[r2SCAN+rVV10] monoclinic diarsenic triselenide in #14, (021) surface plane, terminated by 2 Se over As: surface energy σ = 0.4 J/m2